Computed values

Crystal, Space group, Method, V/N [Å3/atom]
CuNbSe3, R-3, DFT-PBEsol, 20